Calculated properties

* SnZnSe2 (P-6m2): rVV10 (remark: doubtful: the gap is so narrow that the bands may be inverted) direction-averaged hole mass m$_h$ (harmonic mean) 0.974 m_e
* GeSi4C5 (P3m1): PET-MAD-S 1.6+D3(BJ) (machine-learned potential) volume per atom 10.6 Å^3/atom